Within DFT-PBEsol, rock-salt yttrium bismuthide is found to have an average volume per atom of 30.3 Å³/atom.
Within PET-OMat-S+D3(BJ) (machine-learned potential), Mg2SnZnO4 [I4mm] (at 4 GPa) is found to have an average volume per atom of 11.2 Å³/atom.
Pd5RuGe3 [Amm2] was studied in DFT-PBEsol, where its average volume per atom equals 14.7 Å³/atom.
Within DFT-PBEsol, Hf3ZrC4 [Pm-3m] is found to have an average volume per atom of 12.3 Å³/atom.